Q: What does r2SCAN give for S (space group Pbcn)?
A: The ion-clamped dielectric constant (r²SCAN) is 4.55.

Task: estimate the r2SCAN+U result for monoclinic Li$_4$Ni$_3$Ti$_3$Nb$_2$O$_{16}$ (space group Cm).
Answer: net spin moment 0.00 μ_B/atom

Q: What does r2SCAN+U give for orthorhombic Ti$_2$VO$_4$ (space group Fdd2)?
A: The largest site-resolved magnetic moment is 2.00 μ_B and the μ_0M_s is 0.16 T.

Q: What does r2SCAN give for orthorhombic YMnSn$_2$ (space group Pbam)?
A: The calculated electronic band gap is 0.00 eV.

Task: estimate the r2SCAN result for the (102) infinite-layer CaCuO$_2$ surface.
Answer: surface energy per unit area 1.17 J/m^2

Q: What does HSE06 give for rhombohedral NaCaBr$_3$ (space group R-3)?
A: The calculated electronic band gap is 5.79 eV.

Task: estimate the r2SCAN result for hexagonal Ti$_3$SiC$_2$ (space group P6$_3$/mmc) (spin-unpolarized).
Answer: E$_{form}$ -0.93 eV/atom

Q: What does r2SCAN give for cubic Zr$_3$Cu$_3$C (space group Fd-3m)?
A: The calculated electronic band gap is 0.00 eV.

Task: estimate the HSE06 result for tetragonal CoO$_2$ (space group I4/m).
Answer: calculated electronic band gap 1.79 eV

Q: What does r2SCAN give for triclinic AgGaGeS$_4$ (space group P1)?
A: The E$_{form}$ is -0.52 eV/atom.

Q: What does r2SCAN give for orthorhombic ScHf$_2$N (space group Cmmm)?
A: The B$_0$ is 122 GPa.

Q: What does r2SCAN+DMFT at 600 K with a fixed double counting, paramagnetic give for orthorhombic ErNiO$_3$ (double counting: fixed, bands: r2scan, kelvin: 600) (remark: 4f moments left out)?
A: The DMFT long-time local moment along one axis in the paramagnetic state, maximum over sites is 1.44 μ_B and the max. local √⟨m_z²⟩ (DMFT) is 1.66 μ_B.